Calculations on germanium on the phosphorus sublattice at the P-core 90° Shockley partial dislocation in InP (indium phosphide) [F-43m] (Burgers vector 1/6⟨112⟩, line along ⟨110⟩, glide plane (111), core structure: glide set, with the double-period reconstruction, one defect per 16.7 Å of line) with r2SCAN meta-GGA (remark: this method missed its lab check in Si; includes the potential of a charged line, which depends on the cell) yield a binding energy to the dislocation (positive = attractive) at a Fermi level 0.49 eV above the VBM of 1.01 eV and a binding energy to the dislocation (positive = attractive) at a Fermi level 1.03 eV above the VBM of 1.01 eV.
With dielectric-dependent r2SCAN hybrid on r2SCAN geometries, we obtain for interstitial argon atom at the Frank partial dislocation bounding an extrinsic stacking fault in Si (silicon) [Fd-3m] (Burgers vector 1/3⟨111⟩, line along ⟨110⟩, fault plane (111), core structure: 5/7 ring, with every atom fourfold, one defect per 15.4 Å of line) (remark: the same calculation in r2SCAN missed its lab check) a binding energy to the dislocation in charge state 0 (positive = attractive) of 3.14 eV.
With r2SCAN meta-GGA, we obtain for He interstitial at the Si core of the vacancy-type Frank partial in SiC (silicon carbide) [P63mc] (4H polytype, b = 1/4[0001], line direction ⟨11-20⟩, fault plane (0001), lowest-energy core found, one defect every 12.3 Å along the line) (remark: this method missed its lab check in Si; the clean core has a lower form, which was corrected for) a binding energy to the dislocation in charge state 0 (positive = attractive) of 1.42 eV.
With HSE06 on r2SCAN geometries, we obtain for V replacing Al at an edge-type threading dislocation with an a-type Burgers vector in AlN (aluminum nitride) [P63mc] (Burgers vector 1/3⟨11-20⟩, line along [0001], glide plane (1-100), core structure: 4 ring, one defect per 10.0 Å of line) (remark: the same calculation in r2SCAN missed its lab check in Si; the clean core has a lower form, which was corrected for) a binding energy to the dislocation (positive = attractive) at a Fermi level 0.5 eV above the VBM of 1.22 eV and a binding energy to the dislocation (positive = attractive) at a Fermi level 3.72 eV above the VBM of 1.74 eV.
Calculations on Cu interstitial at the As-core 90° Shockley partial dislocation in AlAs (aluminum arsenide) [F-43m] (Burgers vector 1/6⟨112⟩, line along ⟨110⟩, glide plane (111), core structure: glide set, with the double-period reconstruction, one defect per 16.1 Å of line) with r2SCAN meta-GGA (remark: this method missed its lab check in Si; includes the potential of a charged line, which depends on the cell) yield a binding energy to the dislocation (positive = attractive) for a mid-gap Fermi level, charge state -1 at the core and +1 in the bulk of 0.92 eV, a binding energy to the dislocation in charge state +1 (positive = attractive) of -0.14 eV and a binding energy to the dislocation in charge state -1 (positive = attractive) of 2.71 eV.
With HSE06 on r2SCAN geometries, we obtain for Li interstitial at the Ga-core 30° Shockley partial dislocation in GaP (gallium phosphide) [F-43m] (Burgers vector 1/6⟨112⟩, line along ⟨110⟩, glide plane (111), core structure: glide set, with its core atoms paired along the line, one defect per 15.4 Å of line) (remark: the same calculation in r2SCAN missed its lab check in Si; includes the potential of a charged line, which depends on the cell) a binding energy to the dislocation (positive = attractive) at a Fermi level 0.71 eV above the VBM of 0.76 eV and a binding energy to the dislocation (positive = attractive) at a Fermi level 1.96 eV above the VBM of 0.76 eV.
Calculations on Mg interstitial at a threading edge dislocation in GaN (gallium nitride) [P63mc] (Burgers vector 1/3⟨11-20⟩, line along [0001], glide plane (1-100), core structure: 8 ring, one defect per 10.4 Å of line) with HSE06 on r2SCAN geometries (remark: the same calculation in r2SCAN missed its lab check in Si; the clean core has a lower form, which was corrected for; the core shifts or is rebuilt, so it depends on the defects' spacing) yield a binding energy to the dislocation (positive = attractive) at a Fermi level 2.84 eV above the VBM of 7.31 eV.
With r2SCAN meta-GGA, we obtain for antimony on the aluminum sublattice at the Al-core 90° Shockley partial dislocation in AlSb (aluminum antimonide) [F-43m] (Burgers vector 1/6⟨112⟩, line along ⟨110⟩, glide plane (111), core structure: glide set, with the double-period reconstruction, one defect per 17.5 Å of line) (remark: this method missed its lab check in Si; includes the potential of a charged line, which depends on the cell) a binding energy to the dislocation (positive = attractive) at a Fermi level 0.31 eV above the VBM of 1.70 eV and a binding energy to the dislocation (positive = attractive) at a Fermi level 0.85 eV above the VBM of 1.23 eV.
Calculations on V_Ga at the Ga core of the Lomer edge dislocation in GaAs (gallium arsenide) [F-43m] (Burgers vector 1/2⟨110⟩, line along ⟨110⟩, glide plane (001), core structure: 5/7 ring, one defect per 16.0 Å of line) with dielectric-dependent r2SCAN hybrid on r2SCAN geometries (remark: the same calculation in r2SCAN missed its lab check in Si; may be much too strong, as the cell's other dislocations add to the shear; includes the potential of a charged line, which depends on the cell; the crystal between the cell's cores is strongly sheared; a neighbour fills the vacancy at the core or in the bulk) yield a binding energy of the defect to the dislocation, positive for attraction, Fermi level 47% of the way from VBM to CBM, charge state +3 at the core vs -2 in the bulk of 1.13 eV.
With r2SCAN meta-GGA, we obtain for Cu on Al's site at the P core of the 30° Shockley partial in AlP [F-43m] (Burgers vector 1/6⟨112⟩, line along ⟨110⟩, glide plane (111), core structure: glide set, with its core atoms paired along the line, one defect per 15.5 Å of line) (remark: this method missed its lab check in Si; includes the potential of a charged line, which depends on the cell) a binding energy to the dislocation in charge state -2 (positive = attractive) of 0.77 eV.
With r2SCAN meta-GGA, we obtain for cadmium on the gallium sublattice at the Ga-core 90° Shockley partial dislocation in GaSb (gallium antimonide) [F-43m] (Burgers vector 1/6⟨112⟩, line along ⟨110⟩, glide plane (111), core structure: glide set, with the double-period reconstruction, one defect per 17.3 Å of line) (remark: this method missed its lab check in Si; includes the potential of a charged line, which depends on the cell) a binding energy to the dislocation in charge state -1 (positive = attractive) of 0.17 eV.
Calculations on B substituting for C at an undissociated 60° dislocation in C (carbon) [Fd-3m] (Burgers vector 1/2⟨110⟩, line along ⟨110⟩, glide plane (111), core structure: glide set, with a 5/7 ring and its core atoms paired along the line, one defect per 10.1 Å of line) with HSE06 on r2SCAN geometries (remark: the same calculation in r2SCAN missed its lab check in Si) yield a binding energy to the dislocation (positive = attractive) at a Fermi level 0.05 eV above the VBM of 1.43 eV and a binding energy to the dislocation (positive = attractive) at a Fermi level 4.3 eV above the VBM of 1.43 eV.
Calculations on Cu interstitial at the Te-core 30° Shockley partial dislocation in CdTe (cadmium telluride) [F-43m] (b = 1/6⟨112⟩, ξ ∥ ⟨110⟩, slip plane (111), lowest-energy core configuration found, one defect every 18.5 Å along the line) with r2SCAN meta-GGA (remark: this method missed its lab check in Si; includes the potential of a charged line, which depends on the cell) yield a binding energy to the dislocation in charge state +1 (positive = attractive) of 1.20 eV.
Calculations on the O-site vacancy at the screw-type threading dislocation with Burgers vector c in ZnO (zinc oxide) [P63mc] ([0001] Burgers vector, [0001] line, energetically preferred core among those found, defect–defect distance along the line 10.4 Å) with r2SCAN meta-GGA (remark: this method missed its lab check in Si) yield a binding energy to the dislocation (positive = attractive) at a Fermi level 0.1 eV above the VBM of 2.62 eV and a binding energy to the dislocation (positive = attractive) at a Fermi level 1.17 eV above the VBM of 1.68 eV.
Calculations on P_Ta at the 71° mixed 1/2⟨111⟩ dislocation in Ta (tantalum) [Im-3m] (Burgers vector b = 1/2⟨111⟩, ξ = ⟨111⟩, glide on (110), linear defect density of 1 per 8.5 Å) with DFT (PBEsol) (remark: the same calculation in r2SCAN missed its lab check) yield a defect–dislocation interaction energy, with attraction counted as positive of 1.64 eV.
Calculations on Fe on Ag's site at the 1/2⟨110⟩ edge dislocation in Ag [Fm-3m] (Burgers vector 1/2⟨110⟩, line along ⟨112⟩, glide plane (111), one defect per 9.9 Å of line) with DFT (PBEsol) (remark: the same calculation in r2SCAN missed its lab check) yield a defect–dislocation interaction energy, with attraction counted as positive of 0.07 eV.
With r2SCAN meta-GGA, we obtain for nitrogen on the arsenic sublattice at the As-core 90° Shockley partial dislocation in BAs (boron arsenide) [F-43m] (Burgers vector 1/6⟨112⟩, line along ⟨110⟩, glide plane (111), core structure: glide set, with the double-period reconstruction, one defect per 13.5 Å of line) (remark: this method missed its lab check in Si; the clean dislocation would itself be charged; includes the potential of a charged line, which depends on the cell) a binding energy of the defect to the dislocation, positive for attraction, Fermi level 46% of the way from VBM to CBM, charge state -2 at the core vs 0 in the bulk of 2.83 eV.
With HSE06 on r2SCAN geometries, we obtain for Ge-site Fe impurity at the 90-degree Shockley partial dislocation in Ge (germanium) [Fd-3m] (Burgers vector 1/6⟨112⟩, line along ⟨110⟩, glide plane (111), core structure: glide set, with the double-period reconstruction, one defect per 16.1 Å of line) (remark: the same calculation in r2SCAN missed its lab check in Si; an electronic state is unsure) a binding energy to the dislocation (positive = attractive) at a Fermi level 0.04 eV above the VBM of 0.75 eV and a binding energy to the dislocation (positive = attractive) at a Fermi level 0.61 eV above the VBM of 0.66 eV.
With RPBE on PBEsol geometries, we obtain for the W interstitial at a ⟨100⟩ edge dislocation in W (tungsten) [Im-3m] (slip vector ⟨100⟩ on (011), line sense along ⟨011⟩, one defect per 8.9 Å of dislocation length) (remark: the same calculation in r2SCAN missed its lab check; may not be converged with the cell's size) a defect–dislocation interaction energy, with attraction counted as positive of 10.79 eV.
Calculations on S_Ru at a basal <a>-type edge dislocation in Ru (ruthenium) [P63/mmc] (Burgers vector b = 1/3⟨11-20⟩, dislocation line ∥ ⟨1-100⟩, glide plane (0001), defect spacing along the line 9.3 Å) with DFT (PBEsol) (remark: the same calculation in r2SCAN missed its lab check in other metals) yield a defect–dislocation interaction energy, with attraction counted as positive of 2.72 eV.
Calculations on Li substituting for Zn at the S core of a 30° Shockley partial in ZnS (zinc sulfide) [F-43m] (Burgers vector 1/6⟨112⟩, line along ⟨110⟩, glide plane (111), core structure: glide set, unreconstructed, one defect per 15.2 Å of line) with r2SCAN meta-GGA (remark: this method missed its lab check in Si; only the best place tried, as it's hardly bound or is repelled; the clean core has a lower form, which was corrected for; includes the potential of a charged line, which depends on the cell) yield a binding energy to the dislocation (positive = attractive) for a mid-gap Fermi level, charge state +1 at the core and -1 in the bulk of -0.31 eV.